First-principles data

With r2SCAN meta-GGA, we obtain for a neutral Nb vacancy in Nb3Ru (Pm-3n) (32-atom cell, Ru-rich) a defect formation energy of 3.1 eV.
Calculations on the neutral point defect H_{i} in ordered WS1.5Se0.5 (Imm2, orthorhombic) (vs. pure elements, 24 atoms/cell) with r²SCAN+rVV10+SOC (remark: doubtful: it includes the strain energy of another functional's geometry) yield a defect formation energy of 1.4 eV.
Calculations on a neutral Ba-on-La antisite (site 1 of 2) in BaLa5S8 (I-4) (28-atom cell, from the pure elements) with HSE06 hybrid DFT (remark: doubtful: it includes the strain energy of another functional's geometry) yield a defect formation energy of -0.2 eV.
Calculations on the neutral point defect V_{Mo} (site 2 of 2) in ordered TaMoS3.5Te0.5 (P3m1, trigonal) (vs. pure elements, 36 atoms/cell) with r²SCAN+rVV10 (remark: doubtful: it includes the strain energy of another functional's geometry) yield a defect formation energy of 6.3 eV.
Calculations on the neutral point defect Pd_{Ta} in Pd9 Ta1 Zn2 (P4/mmm, tetragonal) (vs. pure elements, 48 atoms/cell) with DFT (PBEsol) yield a defect formation energy of 2.5 eV.
Calculations on the neutral point defect V_{O} (site 1 of 2) in Ca2 O3 Zn1 (Immm, orthorhombic) (vs. pure elements, 30 atoms/cell) with r2SCAN meta-GGA yield a defect formation energy of 5.9 eV.
Calculations on the neutral point defect Nb_{Ti} (site 1 of 4) in Hf1 N6 Nb1 Ti4 (P4mm, tetragonal) (vs. pure elements, 48 atoms/cell) with rev-vdW-DF2 (remark: doubtful: it includes the strain energy of another functional's geometry) yield a defect formation energy of 1.3 eV.
With r²SCAN+SOC, we obtain for the neutral point defect V_{Ba} in Ba2 Bi2 O2 Te3 (C2/m, monoclinic) (vs. pure elements, 27 atoms/cell) (remark: doubtful: it includes the strain energy of another functional's geometry) a defect formation energy of 6.9 eV.
With DFT-LDA, we obtain for the neutral point defect Sb_{In} (site 3 of 5) in Al1 As2 In5 Sb4 (Pm, monoclinic) (vs. pure elements, 24 atoms/cell) (remark: doubtful: it includes the strain energy of another functional's geometry) a defect formation energy of 1.3 eV.
With PET-OMAD-S (machine-learned potential), we obtain for the neutral point defect V_{Sb} (10-fold site) in Au3 In4 Sb2 (P3m1, trigonal) (vs. pure elements, 36 atoms/cell) a defect formation energy of 0.2 eV.
Calculations on the neutral point defect Ta_{Co} (site 1 of 2) in Al1 Co6 Ta1 (P-6m2, hexagonal) (vs. pure elements, 24 atoms/cell) with N12 (remark: doubtful: it includes the strain energy of another functional's geometry) yield a defect formation energy of 0.1 eV.
Calculations on the neutral point defect V_{Ga} in Cu1 Ga2 Mn1 Rh2 Ti2 (P-4m2, tetragonal) (vs. pure elements, 32 atoms/cell) with DFT (PBEsol) yield a defect formation energy of 3.5 eV.
With r²SCAN+SOC, we obtain for the neutral point defect V_{Al} in Al1 Hf5 Sn2 (C2/c, monoclinic) (vs. pure elements, 32 atoms/cell) (remark: doubtful: it includes the strain energy of another functional's geometry) a defect formation energy of 3.9 eV.
With AM05, we obtain for the neutral point defect Si_{C} in C1 Ce1 Cr2 Si2 (P4/mmm, tetragonal) (vs. pure elements, 24 atoms/cell) (remark: doubtful: it includes the strain energy of another functional's geometry) a defect formation energy of 1.7 eV.
With PET-OMAD-S (machine-learned potential), we obtain for the neutral point defect V_{N} (next to 3 Nb and 3 Ta) in N4 Nb1 Ta2 Zr1 (P-6m2, hexagonal) (vs. pure elements, 32 atoms/cell) a defect formation energy of 2.3 eV.
With DFT (PBEsol), we obtain for the neutral point defect Zr_{Si} (14-fold site) in ordered Zr0.5Ti0.5Ge0.5Si1.5 (C222_1, orthorhombic) (vs. pure elements, 36 atoms/cell) a defect formation energy of 1.1 eV.
Calculations on a neutral Ti vacancy in ZnTiN2 (I-42d) (40-atom cell, from the pure elements) with r²SCAN+rVV10 yield a defect formation energy of 11.7 eV.
With r2SCAN meta-GGA, we obtain for the neutral point defect V_{In} (site 3 of 3) in Ag1 In5 Mg4 (P4/mmm, tetragonal) (vs. pure elements, 40 atoms/cell) a defect formation energy of 1.0 eV.
Calculations on the neutral point defect He_{i} in TiAl3 (titanium trialuminide) (P6_3/mmc, hexagonal) (48-atom simulation cell, Al-rich chemical potentials) with PET-MAD-S 1.6 (machine-learned potential) yield a defect formation energy of 3.3 eV.
Calculations on a neutral Ni vacancy (10-fold site) in LaNi6Cu6 (C2/m) (26-atom cell, from the pure elements) with BEEF-vdW (remark: doubtful: it includes the strain energy of another functional's geometry) yield a defect formation energy of 1.0 eV.
Calculations on a neutral Sc-on-Mg antisite in MgScPt (Pnma) (24-atom cell, from the pure elements) with DFT (PBEsol) yield a defect formation energy of -0.2 eV.
With DFT-LDA, we obtain for the neutral point defect Pt_{Sc} in Pt2 Sc1 Zn1 (I-4m2, tetragonal) (vs. pure elements, 36 atoms/cell) (remark: doubtful: it includes the strain energy of another functional's geometry) a defect formation energy of 3.2 eV.
With HSE06 hybrid DFT, we obtain for the neutral point defect V_{Ti} in B2 Mn1 O6 Ti1 (R-3, rhombohedral) (vs. pure elements, 40 atoms/cell) (remark: doubtful: it includes the strain energy of another functional's geometry) a defect formation energy of 11.8 eV.
Calculations on the neutral point defect O_{i} in In1 Nb15 (Pm-3m, cubic) (32-atom simulation cell, In-rich chemical potentials) with HSE06 hybrid DFT (remark: doubtful: it includes the strain energy of another functional's geometry) yield a defect formation energy of -3.6 eV.
Calculations on the neutral point defect Te_{i} in Ba1 Sn2 Te3 (Pmc2_1, orthorhombic) (vs. pure elements, 24 atoms/cell) with MS1 (remark: doubtful: it includes the strain energy of another functional's geometry) yield a defect formation energy of 0.9 eV.
Calculations on the neutral point defect Ge_{Si} (site 1 of 6) in ordered Sn0.5Si1.5GeC (P3m1, trigonal) (vs. pure elements, 48 atoms/cell) with rMS-RPBEl (remark: doubtful: it includes the strain energy of another functional's geometry) yield a defect formation energy of 0.5 eV.
With HSE06 hybrid DFT, we obtain for the neutral point defect H_{i} in Ag1 Cu2 Pd3 (P4/mmm, tetragonal) (vs. pure elements, 24 atoms/cell) (remark: doubtful: it includes the strain energy of another functional's geometry) a defect formation energy of -0.2 eV.
Calculations on neutral vanadium on the Mo site (site 1 of 4) in Mo5 N8 V3 (P2/m, monoclinic) (vs. pure elements, 32 atoms/cell) with BLYP (remark: doubtful: it includes the strain energy of another functional's geometry) yield a defect formation energy of -1.8 eV.
With LAK, we obtain for the neutral point defect Ti_{Ag} in Ag1 Al3 Ti2 (P3m1, trigonal) (vs. pure elements, 24 atoms/cell) (remark: doubtful: it includes the strain energy of another functional's geometry) a defect formation energy of -0.1 eV.
With SG4, we obtain for the neutral point defect V_{Al} (next to 4 Ag and 8 Al) in Ag1 Al2 Ti1 (P4mm, tetragonal) (vs. pure elements, 32 atoms/cell) (remark: doubtful: it includes the strain energy of another functional's geometry) a defect formation energy of 0.5 eV.
Calculations on the neutral point defect La_{i} in Ge3 La4 (I-43d, cubic) (28-atom simulation cell, La-rich chemical potentials) with DFT-LDA (remark: doubtful: it includes the strain energy of another functional's geometry) yield a defect formation energy of 1.3 eV.
With MACE-MPA-0+D3(BJ) (machine-learned potential), we obtain for the neutral point defect V_{Br} in Br2 Pd1 Se6 (P-1, triclinic) (vs. pure elements, 27 atoms/cell) a defect formation energy of 2.0 eV.